crystal, space group, case, theory, remark, result
YCu₄P₂, P4₂/mnm, "(001)-oriented surface, 7.5 Å thin film", OFR2, -, density of electronic states g(E) within roughly 0.2 eV on either side of the Fermi level 0.282 states/eV per atom
MoNiAs, P6̄2m, "(101̄0)-oriented surface, 15.5 Å thin film", PBEsol, -, density of electronic states g(E) within roughly 0.2 eV on either side of the Fermi level 0.742 states/eV per atom
LuNiAl₂, Cmcm, "(001)-oriented surface, 16.9 Å thin film", PBEsol, -, density of electronic states g(E) within roughly 0.2 eV on either side of the Fermi level 0.575 states/eV per atom
Rh₂CoAl, -, "(112̄0)-cut slab, ca. 8 Å thick, outermost aluminum exchanged for gallium", PBEsol, -, density of electronic states g(E) within roughly 0.2 eV on either side of the Fermi level 1.236 states/eV per atom; degree of spin polarisation around EF -14.20 %; max. atomic spin moment ms 1.506 μ_B
NbSn2, I4/mmm, "(100) surface, 7.3 Å film", AM05, -, density of electronic states g(E) within roughly 0.2 eV on either side of the Fermi level 0.545 states/eV per atom
Co₄PtNi₂, R3m, "(112̄0)-oriented surface, 3.8 Å thin film", EV93, -, density of electronic states g(E) within roughly 0.2 eV on either side of the Fermi level 1.226 states/eV per atom; degree of spin polarisation around EF -70.99 %; max. atomic spin moment ms 2.031 μ_B
HfVS₂Se₂, C2/m, "free-standing 2D crystal, 1L nanosheet", HSE06+D3(BJ), "doubtful: the cells may be in different spin or electronic states, so their differences needn't come from the stated change", density of electronic states g(E) within roughly 0.2 eV on either side of the Fermi level 0.074 states/eV per atom; degree of spin polarisation around EF 40.07 %; max. atomic spin moment ms 1.341 μ_B
NiCu₃, P4/mmm, "(110)-oriented surface, 8.8 Å thin film", HISS, -, density of electronic states g(E) within roughly 0.2 eV on either side of the Fermi level 0.296 states/eV per atom
IrGaGe₂, Cmcm, -, r2SCAN+SOC, -, density of electronic states g(E) within roughly 0.2 eV on either side of the Fermi level 0.198 states/eV per atom
ZrIr₂Si, Cmcm, "(001)-oriented surface, 10.3 Å thin film", HSE06, -, density of electronic states g(E) within roughly 0.2 eV on either side of the Fermi level 0.447 states/eV per atom
NiCu₅Al₆, Cmmm, "(010)-oriented surface, 6.2 Å thin film", r2SCAN+rVV10, -, density of electronic states g(E) within roughly 0.2 eV on either side of the Fermi level 0.282 states/eV per atom
Fe3Ir, -, "(100) film, about 8 Å thick ({0001} on the underlying hexagonal axes), with Mn for the outermost Fe", PBEsol, doubtful, density of electronic states g(E) within roughly 0.2 eV on either side of the Fermi level 1.170 states/eV per atom; degree of spin polarisation around EF -9.83 %; max. atomic spin moment ms 2.485 μ_B